## Ni6MoHf (P-6m2)
r²SCAN results
density of states within about 0.4 eV of the Fermi level: 0.692 states/eV per atom

## WFeCa2O6 (R3), tantalum incorporated on the tungsten sublattice (Ta_W), 1/4 substitution
GGA-PBEsol results
density of states within about 0.4 eV of the Fermi level: 0.272 states/eV per atom
spin polarisation near the Fermi level: -98.89 %
net spin moment of the cell: 17 μB
largest spin moment on one atom: 3.593 μB

## Ni2PtFe2Mn (Pmmm), neutral nickel-on-manganese antisite (Ni_Mn), supercell size: 36 atoms
r²SCAN results
remark: doubtful
density of states within about 0.4 eV of the Fermi level: 0.618 states/eV per atom
spin polarisation near the Fermi level: 0.94 %
net spin moment of the cell: 5.434 μB
largest spin moment on one atom: 3.817 μB

## AlCuCr (P4/nmm), neutral aluminum-on-copper antisite (Al_Cu), supercell size: 24 atoms
GGA-PBEsol results
density of states within about 0.4 eV of the Fermi level: 0.502 states/eV per atom

## Mg4Sc3TiRh4Pt4 (P-42m)
MS-B86bl results
density of states within about 0.4 eV of the Fermi level: 0.410 states/eV per atom

## AlZn2Rh4Ti (P4/mmm), neutral aluminum-on-rhodium antisite (Al_Rh), supercell size: 32 atoms
GGA-PBEsol results
density of states within about 0.4 eV of the Fermi level: 0.289 states/eV per atom

## Mg2Pt3Si (R-3m)
v2-sregTM results
density of states within about 0.4 eV of the Fermi level: 0.262 states/eV per atom

## Sn2La9Mg (P4/mmm), neutral magnesium-on-tin antisite (Mg_Sn), supercell size: 24 atoms
r²SCAN+SOC results
density of states within about 0.4 eV of the Fermi level: 1.228 states/eV per atom